Formula & Case & Functional & Result \\
\hline
first reaction intermediate formed when HF breaks the Si-O bond of SiF3-OSiH3 (a model cluster for SiO2) in water & 4 further explicit waters, etchant at 1 mol/L, associative path; at this point: adduct & ωB97M-V/SMD//B3LYP-D4 & Si-O Wiberg bond order (bond to the leaving group) 0.67; intrinsic atomic orbital charge on the central Si 2.05 e; intrinsic atomic orbital charge on the leaving O -1.01 e \\
first transition state for acid hydrolysis with H3O⁺ of the Si-O bond between SiF3 and OSiH3 in a SiO2 cluster model, in water & 6 further explicit waters, etchant at 1 mol/L, associative path; at this point: Si-O forms & ωB97M-V/SMD//B3LYP-D4 & Si-O Wiberg bond order (bond to the leaving group) 0.77; intrinsic atomic orbital charge on the central Si 2.07 e; intrinsic atomic orbital charge on the leaving O -1.02 e; Si-O Wiberg bond order (forming bond) 0.24 \\
third transition state for cleavage of the Si–O bond in the SiO2 cluster model SiF3-OSiH3 by HF2⁻ in aqueous solution & 2 further explicit waters, etchant at 1 mol/L, associative path; at this point: 2 H transfers & ωB97M-V/SMD//B3LYP-D4 & Si-O Wiberg bond order (bond to the leaving group) 0.56; intrinsic atomic orbital charge on the central Si 1.98 e; intrinsic atomic orbital charge on the leaving O -1.04 e \\
the second intermediate in the aqueous cleavage of the Si-O bond of SiF3-OSi(OH)3 (a cluster model of SiO2) by OH⁻ & 1 further explicit water, etchant at 1 mol/L, associative path; at this point: adduct & ωB97M-V/SMD//B3LYP-D4 & Si-O Wiberg bond order (bond to the leaving group) 0.60; intrinsic atomic orbital charge on the central Si 1.95 e; intrinsic atomic orbital charge on the leaving O -1.04 e \\
the second intermediate in the aqueous cleavage of the Si-O bond of Si(OSiH3)(OH)2-OH (a cluster model of SiO2) by HF with HCl & 3 further explicit waters, etchant at 1 mol/L, its parts already together, associative path; at this point: adduct & ωB97M-V/SMD//B3LYP-D4 & Si-O Wiberg bond order (bond to the leaving group) 0.41; intrinsic atomic orbital charge on the central Si 1.93 e; intrinsic atomic orbital charge on the leaving O -0.71 e; Si-F Wiberg bond order (new bond) 0.51 \\
intermediate in the aqueous cleavage of the Si-O bond of Si((CH2)3NH2)(OH)2-OSiH3 (a cluster model of a low-k film or a silane's monolayer) by water (helped by H3PO4) & 3 further explicit waters, etchant at 1 mol/L, associative path; at this point: adduct & ωB97M-V/SMD//B3LYP-D4 & Si-O Wiberg bond order (bond to the leaving group) 0.55; intrinsic atomic orbital charge on the central Si 1.78 e; intrinsic atomic orbital charge on the leaving O -1.04 e \\
second transition state in the aqueous cleavage of the Si-O bond of Si(C6H5)(OH)2-OSiH3 (a cluster model of a low-k film or a silane's monolayer) by water (helped by H3PO4) & 3 further explicit waters, etchant at 1 mol/L, associative path; at this point: 2 H transfers & ωB97M-V/SMD//B3LYP-D4 & Si-O Wiberg bond order (bond to the leaving group) 0.48; intrinsic atomic orbital charge on the central Si 1.75 e; intrinsic atomic orbital charge on the leaving O -0.99 e \\
first transition state in the aqueous cleavage of the Si-O bond of Si(OH)3-OAs(OH)2 (a cluster model of arsenic-doped oxide) by H2F3⁻ & 3 further explicit waters, etchant at 1 mol/L, associative path; at this point: Si-F forms and H transfer & ωB97M-V/SMD//B3LYP-D4 & Si-O Wiberg bond order (bond to the leaving group) 0.68; intrinsic atomic orbital charge on the central Si 1.90 e; intrinsic atomic orbital charge on the leaving O -0.97 e; Si-F Wiberg bond order (forming bond) 0.19 \\